Simulation summary

## amorphous In-Ga oxide (In:Ga = 1:2), O atom (bonded to 2 In and 1 Ga; 2.36 Å from the defect) at interstitial H (charge -1; as a hydroxyl; nearest metals Ga at 2.3 Å, In at 2.5 Å, In at 2.5 Å, In at 2.8 Å and Ga at 3.1 Å)
HSE06 on r²SCAN geometries results
remark: such values missed their lab check; a learned potential made the glass; metals trap two of the electrons, and in HSE06 such forms are almost never as stable as charge +1; includes a lasting rearrangement of the glass
quadrupole coupling C_Q of ¹⁷O: 5.02 MHz